Relaxed structures from a DFT study of In at the coincidence interface of Mo(110) with Ru(0001)

They can include metastable forms and reference structures, such as a clean host or a free molecule. Learned potentials proposed many of the starting structures, and made any amorphous part.

A periodic cell (InMo89Ru64), relaxed in r2SCAN with the first 31 atoms held:
154
Lattice="-5.4571 -7.7175 0 11.8238 -2.5725 0 -0.0549 -0.0776 21.9907" pbc="T T T"
Ru -0.762 -8.306 18.39
Ru -5.352 -7.652 18.4
Ru 6.519 -7.525 18.443
Ru 1.784 -7.045 18.424
Ru 4.373 -6.079 18.427
Ru -0.421 -5.485 18.424
Ru 6.842 -4.699 18.4
Ru 9.372 -3.754 18.443
Ru 4.514 -3.25 18.439
Ru -0.374 -2.723 18.427
Ru 2.247 -1.646 18.439
Ru 4.053 -8.742 18.524
Ru -2.884 -6.584 18.488
Ru 9.046 -6.485 18.524
Ru 7.026 -2.016 18.488
Ru 2.083 -4.283 18.559
Mo -3.232 -7.916 20.695
Mo 2.267 -7.928 20.73
Mo 4.991 -7.882 20.741
Mo 7.729 -7.918 20.704
Mo -0.415 -7.815 20.73
Mo 1.317 -5.367 20.724
Mo 6.768 -5.431 20.709
Mo -1.415 -5.324 20.73
Mo 4.039 -5.251 20.724
Mo 9.545 -5.314 20.741
Mo 0.518 -2.761 20.724
Mo 5.887 -2.788 20.695
Mo 11.262 -2.821 20.709
Mo 3.181 -2.73 20.727
Mo 8.598 -2.744 20.704
Mo 1.394 -9.114 0.944
Mo 4.114 -9.118 0.95
Mo 6.845 -9.123 0.949
Mo -2.25 -6.538 0.945
Mo 5.033 -3.963 0.947
Mo 7.751 -3.975 0.948
Mo 1.395 -1.389 0.945
Mo 4.127 -1.382 0.948
Mo 0.488 -6.532 0.974
Mo 3.209 -6.532 0.962
Mo 5.938 -6.545 0.96
Mo 8.662 -6.544 0.956
Mo -0.42 -3.966 0.961
Mo 2.305 -3.959 0.967
Mo 10.482 -3.971 0.96
Mo -3.158 -7.821 3.18
Mo -0.427 -7.818 3.17
Mo 2.299 -7.821 3.175
Mo 5.028 -7.824 3.179
Mo 7.755 -7.824 3.177
Mo 6.842 -5.253 3.167
Mo 9.575 -5.254 3.178
Mo -1.34 -5.248 3.175
Mo 1.39 -5.246 3.18
Mo 4.122 -5.247 3.176
Mo 0.481 -2.673 3.179
Mo 3.213 -2.673 3.176
Mo 5.934 -2.677 3.174
Mo 8.663 -2.682 3.174
Mo 11.391 -2.682 3.159
Mo 1.385 -9.103 5.39
Mo 4.118 -9.104 5.394
Mo 6.844 -9.11 5.399
Mo -2.244 -6.533 5.396
Mo 0.471 -6.523 5.41
Mo 3.205 -6.525 5.399
Mo 5.93 -6.528 5.401
Mo 8.661 -6.532 5.388
Mo -0.425 -3.959 5.407
Mo 2.302 -3.955 5.402
Mo 5.033 -3.963 5.409
Mo 7.747 -3.957 5.395
Mo 10.486 -3.958 5.396
Mo 1.386 -1.384 5.402
Mo 4.12 -1.383 5.404
Mo -3.156 -7.827 7.629
Mo -0.423 -7.815 7.599
Mo 2.299 -7.815 7.616
Mo 5.006 -7.82 7.604
Mo 7.734 -7.845 7.591
Mo 6.853 -5.262 7.646
Mo 1.398 -5.238 7.62
Mo 4.102 -5.232 7.63
Mo 9.586 -5.218 7.583
Mo 0.493 -2.669 7.63
Mo 3.209 -2.662 7.635
Mo 5.924 -2.664 7.624
Mo 8.646 -2.661 7.607
Mo 11.38 -2.68 7.624
Mo -1.36 -5.226 7.653
Mo 6.846 -9.121 9.833
Mo -2.284 -6.614 9.83
Mo 0.443 -6.556 9.825
Mo 5.837 -6.632 9.821
Mo 7.709 -3.867 9.818
Mo 10.395 -3.945 9.832
Mo 1.41 -9.126 9.854
Mo 4.121 -9.072 9.86
Mo 3.182 -6.478 9.86
In 8.704 -6.492 9.913
Mo 5.016 -3.976 9.875
Mo -0.272 -3.912 9.873
Mo 2.316 -3.945 9.893
Mo 1.375 -1.406 9.887
Mo 4.18 -1.301 9.852
Ru 1.166 -5.6 12.036
Ru 8.627 -2.357 12.035
Ru 5.667 -8.868 12.143
Ru -3.87 -7.844 12.109
Ru 3.656 -4.597 12.135
Ru 6.181 -3.379 12.106
Ru 0.824 -8.315 12.153
Ru 8.113 -7.817 12.152
Ru 3.392 -7.349 12.159
Ru -1.302 -6.827 12.153
Ru 5.874 -6.031 12.187
Ru 8.383 -4.972 12.195
Ru -1.218 -4.109 12.166
Ru 1.288 -2.917 12.153
Ru 3.74 -1.94 12.15
Ru -0.803 -1.322 12.187
Ru -0.732 -8.273 14.231
Ru 1.805 -7.074 14.228
Ru -0.441 -5.493 14.234
Ru 9.34 -3.718 14.248
Ru 7.043 -2.069 14.243
Ru 4.074 -8.742 14.287
Ru -5.447 -7.702 14.252
Ru 6.561 -7.559 14.251
Ru -2.933 -6.597 14.255
Ru 9.052 -6.469 14.284
Ru 4.303 -6.005 14.256
Ru 6.832 -4.799 14.263
Ru 2.052 -4.339 14.269
Ru 4.548 -3.278 14.253
Ru -0.27 -2.784 14.264
Ru 2.215 -1.627 14.256
Ru 5.648 -8.844 16.342
Ru 0.873 -8.362 16.331
Ru -3.832 -7.886 16.306
Ru 8.143 -7.756 16.326
Ru 3.371 -7.289 16.348
Ru -1.354 -6.79 16.329
Ru 5.915 -6.095 16.336
Ru 1.148 -5.617 16.297
Ru 8.423 -5.015 16.343
Ru 3.628 -4.563 16.338
Ru -1.176 -4.076 16.348
Ru 6.118 -3.342 16.304
Ru 1.311 -2.926 16.341
Ru 8.614 -2.301 16.322
Ru 3.811 -1.845 16.31
Ru -0.897 -1.278 16.339

A periodic cell (InMo89Ru64), relaxed in r2SCAN with the first 31 atoms held:
154
Lattice="-5.4571 -7.7175 0 11.8238 -2.5725 0 -0.0549 -0.0776 21.9907" pbc="T T T"
Ru -0.762 -8.306 18.39
Ru -5.352 -7.652 18.4
Ru 6.519 -7.525 18.443
Ru 1.784 -7.045 18.424
Ru 4.373 -6.079 18.427
Ru -0.421 -5.485 18.424
Ru 6.842 -4.699 18.4
Ru 9.372 -3.754 18.443
Ru 4.514 -3.25 18.439
Ru -0.374 -2.723 18.427
Ru 2.247 -1.646 18.439
Ru 4.053 -8.742 18.524
Ru -2.884 -6.584 18.488
Ru 9.046 -6.485 18.524
Ru 7.026 -2.016 18.488
Ru 2.083 -4.283 18.559
Mo -3.232 -7.916 20.695
Mo 2.267 -7.928 20.73
Mo 4.991 -7.882 20.741
Mo 7.729 -7.918 20.704
Mo -0.415 -7.815 20.73
Mo 1.317 -5.367 20.724
Mo 6.768 -5.431 20.709
Mo -1.415 -5.324 20.73
Mo 4.039 -5.251 20.724
Mo 9.545 -5.314 20.741
Mo 0.518 -2.761 20.724
Mo 5.887 -2.788 20.695
Mo 11.262 -2.821 20.709
Mo 3.181 -2.73 20.727
Mo 8.598 -2.744 20.704
Mo 1.398 -9.112 0.945
Mo 6.849 -9.121 0.95
Mo -2.246 -6.537 0.944
Mo 5.039 -3.963 0.948
Mo 7.752 -3.971 0.944
Mo 1.397 -1.386 0.949
Mo 4.131 -1.382 0.946
Mo 4.121 -9.118 0.952
Mo 0.491 -6.531 0.976
Mo 3.211 -6.531 0.959
Mo 5.942 -6.545 0.96
Mo 8.666 -6.542 0.954
Mo -0.413 -3.967 0.957
Mo 2.309 -3.957 0.966
Mo 10.485 -3.971 0.961
Mo -3.146 -7.822 3.178
Mo -0.421 -7.815 3.172
Mo 2.309 -7.82 3.174
Mo 5.031 -7.819 3.175
Mo 7.763 -7.824 3.177
Mo 6.854 -5.252 3.171
Mo -1.335 -5.244 3.176
Mo 1.401 -5.244 3.181
Mo 4.128 -5.243 3.174
Mo 9.585 -5.247 3.167
Mo 0.49 -2.669 3.178
Mo 3.221 -2.669 3.174
Mo 5.942 -2.672 3.176
Mo 8.672 -2.678 3.173
Mo 11.401 -2.676 3.172
Mo 1.398 -9.1 5.391
Mo 4.126 -9.098 5.393
Mo 6.855 -9.104 5.386
Mo -2.236 -6.534 5.403
Mo 0.49 -6.526 5.396
Mo 3.223 -6.527 5.411
Mo 5.939 -6.526 5.397
Mo 8.678 -6.527 5.395
Mo -0.416 -3.952 5.405
Mo 5.038 -3.955 5.397
Mo 7.762 -3.956 5.396
Mo 10.491 -3.963 5.398
Mo 2.312 -3.95 5.402
Mo 1.405 -1.384 5.401
Mo 4.124 -1.376 5.418
Mo -0.402 -7.812 7.6
Mo 2.303 -7.802 7.614
Mo 5.05 -7.82 7.619
Mo 7.786 -7.777 7.574
Mo -1.314 -5.228 7.621
Mo 1.405 -5.224 7.626
Mo 4.121 -5.223 7.623
Mo 6.855 -5.235 7.617
Mo 9.588 -5.236 7.613
Mo 0.501 -2.67 7.631
Mo 3.236 -2.662 7.632
Mo 5.951 -2.666 7.634
Mo 8.66 -2.66 7.608
Mo 11.383 -2.696 7.588
Mo -3.165 -7.796 7.652
Mo 4.061 -9.042 9.833
Mo 0.481 -6.556 9.831
Mo -2.161 -6.502 9.842
Mo 5.926 -6.524 9.819
Mo 7.769 -3.958 9.835
Mo 10.401 -3.952 9.836
Mo 4.185 -1.284 9.845
Mo 1.416 -9.15 9.867
In 6.891 -9.148 9.896
Mo 3.231 -6.473 9.854
Mo 8.711 -6.504 9.86
Mo 2.314 -3.973 9.893
Mo 5.029 -3.972 9.882
Mo -0.363 -3.906 9.87
Mo 1.443 -1.494 9.884
Ru 1.155 -5.593 12.044
Ru 8.63 -2.359 12.035
Ru -3.851 -7.899 12.148
Ru 8.116 -7.743 12.091
Ru 3.644 -4.598 12.14
Ru 6.173 -3.368 12.1
Ru 3.747 -1.931 12.146
Ru 5.597 -8.858 12.206
Ru 0.811 -8.32 12.154
Ru 3.384 -7.353 12.163
Ru -1.301 -6.829 12.161
Ru 5.854 -6.04 12.197
Ru 8.374 -5.011 12.155
Ru -1.242 -4.103 12.158
Ru 1.278 -2.923 12.151
Ru -0.807 -1.321 12.18
Ru -0.729 -8.277 14.242
Ru 1.796 -7.074 14.23
Ru -2.934 -6.598 14.249
Ru -0.444 -5.491 14.236
Ru 9.335 -3.729 14.243
Ru 7.042 -2.072 14.245
Ru 4.064 -8.745 14.285
Ru -5.441 -7.702 14.251
Ru 6.557 -7.551 14.252
Ru 9.04 -6.479 14.272
Ru 4.291 -5.998 14.27
Ru 6.826 -4.8 14.256
Ru 2.05 -4.339 14.273
Ru 4.546 -3.279 14.252
Ru -0.277 -2.782 14.259
Ru 2.216 -1.63 14.253
Ru 5.647 -8.846 16.344
Ru 0.872 -8.364 16.334
Ru -3.831 -7.886 16.307
Ru 8.14 -7.757 16.321
Ru -1.359 -6.788 16.328
Ru 5.913 -6.094 16.337
Ru 1.145 -5.615 16.298
Ru 8.422 -5.021 16.34
Ru 3.624 -4.561 16.345
Ru -1.183 -4.077 16.35
Ru 6.117 -3.341 16.305
Ru 1.304 -2.924 16.339
Ru 8.613 -2.307 16.321
Ru 3.808 -1.847 16.309
Ru -0.902 -1.275 16.332
Ru 3.366 -7.291 16.351

A slab (InMo89Ru64), relaxed in r2SCAN with the first 31 atoms held:
154
Lattice="-5.4571 -7.7175 0 11.8238 -2.5725 0 0 0 32.57" pbc="T T F"
Ru -0.761 -8.306 12.695
Ru -5.352 -7.652 12.705
Ru 6.519 -7.525 12.748
Ru 1.785 -7.045 12.729
Ru 4.373 -6.079 12.733
Ru -0.421 -5.485 12.729
Ru 6.843 -4.699 12.705
Ru 9.372 -3.754 12.748
Ru 4.515 -3.25 12.744
Ru -0.373 -2.723 12.733
Ru 2.247 -1.647 12.744
Ru 4.053 -8.742 12.829
Ru -2.884 -6.584 12.793
Ru 9.047 -6.485 12.829
Ru 7.027 -2.016 12.793
Ru 2.083 -4.283 12.865
Mo -3.232 -7.916 15
Mo 2.268 -7.928 15.035
Mo 4.991 -7.882 15.046
Mo 7.729 -7.918 15.009
Mo -0.414 -7.815 15.035
Mo 1.317 -5.367 15.029
Mo 6.769 -5.432 15.014
Mo -1.415 -5.324 15.035
Mo 4.04 -5.251 15.029
Mo 9.545 -5.314 15.046
Mo 0.519 -2.761 15.029
Mo 5.887 -2.788 15
Mo 11.263 -2.821 15.014
Mo 3.182 -2.73 15.032
Mo 8.598 -2.745 15.009
Ru 5.663 -8.872 6.51
Ru 0.883 -8.382 6.509
Ru -3.888 -7.896 6.503
Ru 8.157 -7.739 6.501
Ru 3.388 -7.262 6.51
Ru -1.378 -6.782 6.509
Ru 5.892 -6.131 6.517
Ru 1.119 -5.647 6.506
Ru 8.392 -5.009 6.511
Ru 3.621 -4.539 6.5
Ru -1.158 -4.05 6.51
Ru 10.896 -3.88 6.516
Ru 6.125 -3.402 6.503
Ru 1.332 -2.921 6.5
Ru 8.626 -2.281 6.501
Ru 3.841 -1.798 6.5
Ru 4.069 -8.707 8.544
Ru -0.704 -8.227 8.518
Ru 6.581 -7.569 8.536
Ru 1.802 -7.082 8.524
Ru -2.963 -6.595 8.53
Ru 4.302 -5.974 8.529
Ru -0.461 -5.483 8.524
Ru 6.815 -4.826 8.519
Ru 2.04 -4.348 8.531
Ru -2.748 -3.888 8.544
Ru 9.312 -3.711 8.536
Ru 4.531 -3.246 8.519
Ru -0.249 -2.756 8.528
Ru 7.045 -2.096 8.53
Ru 2.246 -1.632 8.518
Ru -0.004 -0.004 8.519
Ru 5.651 -8.851 10.637
Ru 0.877 -8.368 10.634
Ru -3.838 -7.896 10.604
Ru 8.15 -7.75 10.628
Ru 3.374 -7.273 10.642
Ru -1.365 -6.782 10.634
Ru 5.911 -6.1 10.632
Ru 1.142 -5.616 10.607
Ru 8.412 -5.015 10.637
Ru 3.626 -4.551 10.639
Ru -1.166 -4.063 10.642
Ru 6.111 -3.355 10.604
Ru 1.317 -2.92 10.638
Ru 8.619 -2.291 10.629
Ru 3.819 -1.828 10.597
Ru -0.905 -1.281 10.631
Mo 6.792 -9.202 17.248
Mo -2.3 -6.623 17.238
Mo 7.701 -4.058 17.245
Mo 4.983 -4.047 17.249
Mo 1.339 -1.469 17.247
Mo 4.073 -1.465 17.247
Mo 6.799 -1.48 17.243
Mo 4.067 -9.201 17.253
Mo 0.432 -6.615 17.277
Mo 3.157 -6.616 17.259
Mo 5.884 -6.624 17.251
Mo 8.609 -6.627 17.256
Mo 10.43 -4.052 17.26
Mo -0.474 -4.047 17.259
Mo 2.251 -4.042 17.261
Mo -3.215 -7.905 19.479
Mo -0.479 -7.905 19.466
Mo 2.252 -7.912 19.47
Mo 4.981 -7.911 19.478
Mo 7.705 -7.912 19.461
Mo -1.399 -5.33 19.477
Mo 1.339 -5.335 19.475
Mo 4.069 -5.333 19.469
Mo 6.799 -5.343 19.474
Mo 9.526 -5.332 19.482
Mo 0.432 -2.761 19.474
Mo 3.16 -2.758 19.469
Mo 5.888 -2.764 19.471
Mo 8.611 -2.765 19.472
Mo 11.339 -2.769 19.476
Mo 4.067 -9.196 21.703
Mo 6.795 -9.195 21.719
Mo -2.304 -6.622 21.701
Mo 0.428 -6.62 21.691
Mo 3.159 -6.624 21.695
Mo 5.891 -6.624 21.701
Mo 8.614 -6.62 21.719
Mo 4.982 -4.051 21.689
Mo 10.434 -4.05 21.697
Mo -0.478 -4.049 21.705
Mo 2.245 -4.046 21.706
Mo 7.709 -4.046 21.706
Mo 1.335 -1.477 21.704
Mo 4.065 -1.477 21.694
Mo 6.798 -1.481 21.703
Mo -3.199 -7.915 23.945
Mo -0.479 -7.909 23.933
Mo 2.241 -7.903 23.925
Mo 4.967 -7.903 23.944
Mo -1.38 -5.343 23.943
Mo 1.347 -5.339 23.925
Mo 4.065 -5.336 23.934
Mo 6.786 -5.328 23.945
Mo 9.521 -5.35 23.943
Mo 3.168 -2.77 23.924
Mo 5.877 -2.757 23.927
Mo 11.347 -2.749 23.944
Mo 7.705 -7.908 23.957
Mo 8.641 -2.783 23.962
Mo 0.402 -2.744 23.964
Mo 4.015 -9.109 26.047
Mo -0.427 -4.136 26.047
Mo 7.603 -4.017 26.049
Mo 1.442 -1.512 26.048
Mo 6.774 -9.208 26.077
Mo -2.298 -6.627 26.052
Mo 0.423 -6.647 26.072
Mo 3.163 -6.596 26.069
Mo 5.886 -6.617 26.052
Mo 8.635 -6.609 26.078
Mo 2.25 -4.05 26.069
Mo 4.951 -4.063 26.076
Mo 4.093 -1.464 26.075
Mo 6.791 -1.479 26.067
In 10.434 -4.05 26.646

A slab (InMo90Ru64), relaxed in r2SCAN with the first 31 atoms held:
155
Lattice="-5.4571 -7.7175 0 11.8238 -2.5725 0 0 0 32.57" pbc="T T F"
Ru -0.761 -8.306 12.695
Ru -5.352 -7.652 12.705
Ru 6.519 -7.525 12.748
Ru 1.785 -7.045 12.729
Ru 4.373 -6.079 12.733
Ru -0.421 -5.485 12.729
Ru 6.843 -4.699 12.705
Ru 9.372 -3.754 12.748
Ru 4.515 -3.25 12.744
Ru -0.373 -2.723 12.733
Ru 2.247 -1.647 12.744
Ru 4.053 -8.742 12.829
Ru -2.884 -6.584 12.793
Ru 9.047 -6.485 12.829
Ru 7.027 -2.016 12.793
Ru 2.083 -4.283 12.865
Mo -3.232 -7.916 15
Mo 2.268 -7.928 15.035
Mo 4.991 -7.882 15.046
Mo 7.729 -7.918 15.009
Mo -0.414 -7.815 15.035
Mo 1.317 -5.367 15.029
Mo 6.769 -5.432 15.014
Mo -1.415 -5.324 15.035
Mo 4.04 -5.251 15.029
Mo 9.545 -5.314 15.046
Mo 0.519 -2.761 15.029
Mo 5.887 -2.788 15
Mo 11.263 -2.821 15.014
Mo 3.182 -2.73 15.032
Mo 8.598 -2.745 15.009
In 6.365 -10.283 4.324
Ru 5.617 -8.794 6.498
Ru 0.881 -8.383 6.508
Ru -3.791 -7.915 6.489
Ru 8.156 -7.738 6.5
Ru 3.401 -7.266 6.511
Ru -1.381 -6.796 6.509
Ru 5.882 -6.139 6.517
Ru 1.115 -5.639 6.501
Ru 8.39 -5 6.51
Ru 3.621 -4.542 6.5
Ru -1.146 -4.048 6.509
Ru 10.847 -3.945 6.502
Ru 6.135 -3.403 6.498
Ru 1.331 -2.927 6.499
Ru 8.62 -2.285 6.502
Ru 3.836 -1.786 6.501
Ru -0.698 -8.229 8.52
Ru 6.586 -7.565 8.542
Ru 1.798 -7.079 8.519
Ru -2.96 -6.587 8.535
Ru 4.298 -5.969 8.53
Ru -0.457 -5.486 8.525
Ru 6.812 -4.825 8.52
Ru 2.04 -4.351 8.524
Ru -2.748 -3.889 8.537
Ru 9.308 -3.712 8.542
Ru 4.536 -3.249 8.515
Ru -0.246 -2.761 8.536
Ru 7.04 -2.096 8.526
Ru 2.248 -1.641 8.529
Ru -0.005 -0.008 8.5
Ru 4.06 -8.707 8.557
Ru 5.657 -8.857 10.629
Ru 0.877 -8.367 10.635
Ru -3.843 -7.894 10.597
Ru 8.148 -7.751 10.63
Ru 3.37 -7.27 10.644
Ru -1.363 -6.783 10.635
Ru 5.91 -6.099 10.633
Ru 1.145 -5.616 10.608
Ru 8.412 -5.019 10.638
Ru 3.625 -4.549 10.639
Ru -1.17 -4.064 10.644
Ru 6.109 -3.353 10.606
Ru 1.315 -2.922 10.642
Ru 8.618 -2.295 10.631
Ru 3.822 -1.83 10.599
Ru -0.901 -1.277 10.627
Mo 6.792 -9.203 17.246
Mo -2.302 -6.62 17.242
Mo 7.699 -4.057 17.245
Mo 4.982 -4.046 17.247
Mo 1.341 -1.47 17.248
Mo 4.075 -1.465 17.245
Mo 6.798 -1.479 17.244
Mo 4.066 -9.2 17.253
Mo 0.434 -6.617 17.275
Mo 3.156 -6.614 17.258
Mo 5.886 -6.627 17.255
Mo 8.611 -6.625 17.253
Mo 10.431 -4.053 17.256
Mo -0.472 -4.048 17.258
Mo 2.252 -4.042 17.262
Mo -3.209 -7.908 19.474
Mo -0.479 -7.905 19.468
Mo 2.252 -7.911 19.474
Mo 4.978 -7.908 19.474
Mo 7.705 -7.912 19.471
Mo -1.394 -5.333 19.473
Mo 1.339 -5.336 19.479
Mo 4.069 -5.333 19.471
Mo 6.794 -5.34 19.468
Mo 9.525 -5.335 19.474
Mo 0.432 -2.761 19.472
Mo 3.162 -2.759 19.472
Mo 5.887 -2.763 19.474
Mo 8.612 -2.765 19.47
Mo 11.34 -2.766 19.468
Mo 1.337 -9.195 21.7
Mo 4.069 -9.195 21.702
Mo 6.796 -9.193 21.703
Mo -2.298 -6.624 21.7
Mo 0.43 -6.622 21.702
Mo 3.159 -6.622 21.705
Mo 5.886 -6.622 21.701
Mo 8.614 -6.621 21.703
Mo 10.435 -4.05 21.701
Mo -0.48 -4.049 21.705
Mo 2.249 -4.049 21.703
Mo 4.98 -4.049 21.701
Mo 7.707 -4.049 21.703
Mo 1.338 -1.474 21.701
Mo 4.068 -1.477 21.705
Mo -3.208 -7.907 23.945
Mo -0.48 -7.909 23.945
Mo 2.249 -7.908 23.945
Mo 4.977 -7.91 23.946
Mo 7.706 -7.908 23.943
Mo -1.39 -5.336 23.945
Mo 1.34 -5.334 23.946
Mo 4.068 -5.336 23.946
Mo 6.797 -5.335 23.946
Mo 9.524 -5.336 23.945
Mo 0.43 -2.763 23.946
Mo 3.158 -2.763 23.943
Mo 5.888 -2.763 23.946
Mo 8.615 -2.763 23.944
Mo 11.344 -2.762 23.946
Mo 1.34 -9.194 26.067
Mo 4.069 -9.193 26.069
Mo 6.796 -9.194 26.068
Mo -2.299 -6.621 26.067
Mo 0.43 -6.622 26.069
Mo 3.158 -6.621 26.066
Mo 5.888 -6.622 26.068
Mo 8.616 -6.621 26.069
Mo 2.247 -4.051 26.07
Mo 7.707 -4.05 26.067
Mo -0.48 -4.049 26.067
Mo 4.976 -4.049 26.067
Mo 10.434 -4.048 26.068
Mo 1.341 -1.478 26.067
Mo 4.068 -1.476 26.067

A slab (InMo90Ru64), relaxed in r2SCAN with the first 31 atoms held:
155
Lattice="-5.4571 -7.7175 0 11.8238 -2.5725 0 0 0 32.57" pbc="T T F"
Ru -0.761 -8.306 12.695
Ru -5.352 -7.652 12.705
Ru 6.519 -7.525 12.748
Ru 1.785 -7.045 12.729
Ru 4.373 -6.079 12.733
Ru -0.421 -5.485 12.729
Ru 6.843 -4.699 12.705
Ru 9.372 -3.754 12.748
Ru 4.515 -3.25 12.744
Ru -0.373 -2.723 12.733
Ru 2.247 -1.647 12.744
Ru 4.053 -8.742 12.829
Ru -2.884 -6.584 12.793
Ru 9.047 -6.485 12.829
Ru 7.027 -2.016 12.793
Ru 2.083 -4.283 12.865
Mo -3.232 -7.916 15
Mo 2.268 -7.928 15.035
Mo 4.991 -7.882 15.046
Mo 7.729 -7.918 15.009
Mo -0.414 -7.815 15.035
Mo 1.317 -5.367 15.029
Mo 6.769 -5.432 15.014
Mo -1.415 -5.324 15.035
Mo 4.04 -5.251 15.029
Mo 9.545 -5.314 15.046
Mo 0.519 -2.761 15.029
Mo 5.887 -2.788 15
Mo 11.263 -2.821 15.014
Mo 3.182 -2.73 15.032
Mo 8.598 -2.745 15.009
In 5.379 -2.011 4.274
Ru 5.655 -8.874 6.508
Ru 0.915 -8.349 6.492
Ru -3.881 -7.901 6.507
Ru 8.163 -7.742 6.498
Ru 3.39 -7.269 6.513
Ru -1.379 -6.782 6.507
Ru 5.894 -6.128 6.519
Ru 1.113 -5.648 6.508
Ru 8.39 -5.005 6.514
Ru 3.623 -4.536 6.492
Ru -1.157 -4.06 6.507
Ru 10.894 -3.876 6.513
Ru 6.159 -3.453 6.487
Ru 1.337 -2.921 6.502
Ru 8.628 -2.281 6.498
Ru 3.774 -1.786 6.486
Ru 4.075 -8.708 8.545
Ru -0.703 -8.226 8.522
Ru 6.583 -7.573 8.532
Ru 1.803 -7.083 8.528
Ru -2.965 -6.59 8.529
Ru 4.3 -5.973 8.527
Ru -0.462 -5.478 8.524
Ru 6.819 -4.831 8.528
Ru 2.041 -4.35 8.527
Ru -2.745 -3.89 8.541
Ru 9.319 -3.712 8.536
Ru 4.531 -3.249 8.519
Ru -0.254 -2.757 8.526
Ru 11.816 -2.575 8.516
Ru 7.047 -2.095 8.536
Ru 2.237 -1.632 8.53
Ru 5.654 -8.853 10.637
Ru 0.875 -8.37 10.629
Ru -3.84 -7.892 10.607
Ru 8.151 -7.748 10.63
Ru 3.374 -7.273 10.642
Ru -1.364 -6.783 10.632
Ru 5.91 -6.102 10.631
Ru 1.143 -5.616 10.608
Ru 8.414 -5.016 10.638
Ru 3.627 -4.548 10.637
Ru -1.166 -4.063 10.642
Ru 6.109 -3.353 10.599
Ru 1.315 -2.923 10.639
Ru 8.619 -2.291 10.629
Ru 3.823 -1.83 10.59
Ru -0.903 -1.28 10.633
Mo 6.792 -9.203 17.245
Mo -2.302 -6.62 17.243
Mo 7.7 -4.057 17.245
Mo 4.982 -4.046 17.247
Mo 1.341 -1.47 17.248
Mo 4.075 -1.466 17.246
Mo 6.798 -1.479 17.243
Mo 4.066 -9.2 17.253
Mo 0.433 -6.617 17.275
Mo 3.156 -6.614 17.258
Mo 5.886 -6.626 17.256
Mo 8.61 -6.626 17.254
Mo 10.431 -4.053 17.256
Mo -0.472 -4.048 17.258
Mo 2.252 -4.042 17.262
Mo -3.209 -7.908 19.474
Mo -0.478 -7.905 19.468
Mo 2.252 -7.911 19.474
Mo 4.978 -7.908 19.474
Mo 7.706 -7.912 19.471
Mo -1.394 -5.333 19.473
Mo 1.339 -5.336 19.479
Mo 4.069 -5.332 19.471
Mo 6.794 -5.34 19.468
Mo 9.525 -5.335 19.474
Mo 0.432 -2.761 19.472
Mo 3.162 -2.759 19.472
Mo 5.887 -2.763 19.474
Mo 8.612 -2.765 19.47
Mo 11.341 -2.766 19.468
Mo 1.337 -9.195 21.7
Mo 4.069 -9.195 21.702
Mo 6.796 -9.194 21.703
Mo -2.298 -6.624 21.7
Mo 0.43 -6.622 21.702
Mo 3.159 -6.622 21.705
Mo 5.886 -6.622 21.701
Mo 8.614 -6.621 21.703
Mo 10.435 -4.05 21.701
Mo -0.48 -4.049 21.705
Mo 2.249 -4.049 21.703
Mo 4.98 -4.049 21.701
Mo 7.707 -4.049 21.703
Mo 1.338 -1.474 21.701
Mo 4.068 -1.477 21.705
Mo -3.209 -7.907 23.945
Mo -0.48 -7.909 23.945
Mo 2.249 -7.908 23.945
Mo 4.977 -7.91 23.946
Mo 7.706 -7.908 23.943
Mo -1.39 -5.336 23.945
Mo 1.34 -5.334 23.946
Mo 4.068 -5.336 23.946
Mo 6.797 -5.335 23.946
Mo 9.524 -5.336 23.945
Mo 0.43 -2.763 23.946
Mo 3.158 -2.763 23.943
Mo 5.888 -2.763 23.946
Mo 8.615 -2.763 23.944
Mo 11.344 -2.762 23.946
Mo 1.34 -9.194 26.067
Mo 4.069 -9.193 26.069
Mo 6.795 -9.194 26.068
Mo -2.299 -6.622 26.067
Mo 0.43 -6.622 26.069
Mo 3.158 -6.621 26.066
Mo 5.888 -6.622 26.068
Mo 8.616 -6.621 26.069
Mo 2.247 -4.051 26.07
Mo 7.707 -4.05 26.068
Mo -0.48 -4.049 26.067
Mo 4.976 -4.049 26.067
Mo 10.434 -4.048 26.068
Mo 1.341 -1.478 26.067
Mo 4.068 -1.476 26.067
